CaSn [Cmcm], structure optimized with r2SCAN, axes chosen so that b > a > c by PBEsol + Boltzmann transport with a constant mean free path (remark: the same calculation in r2SCAN missed its lab check; a component's sign depends on the scattering that is assumed) → ordinary weak-field Hall coefficient at 295 K (negative if electron-like) (field along a) -17.4 ×10⁻¹⁰ m³/C, ordinary weak-field Hall coefficient at 295 K (negative if electron-like) (field along b) -1.02 ×10⁻¹⁰ m³/C, ordinary weak-field Hall coefficient at 295 K (negative if electron-like) (field along c) -0.992 ×10⁻¹⁰ m³/C, ordinary weak-field Hall coefficient at 295 K (negative if electron-like) (averaged over directions) -6.47 ×10⁻¹⁰ m³/C
IrTe2 [P-3m1], r2SCAN structure by PBEsol + Boltzmann transport with a constant mean free path (remark: the same calculation in r2SCAN missed its lab check; without dispersion, so weakly bound layers or chains may lie too far apart; the mean Hall coefficient's sign depends on the scattering that is assumed) → ordinary weak-field Hall coefficient at 295 K (negative if electron-like) (field along a) 1.93 ×10⁻¹⁰ m³/C, ordinary weak-field Hall coefficient at 295 K (negative if electron-like) (field along c) 3.62 ×10⁻¹⁰ m³/C, ordinary weak-field Hall coefficient at 295 K (negative if electron-like) (averaged over directions) 2.49 ×10⁻¹⁰ m³/C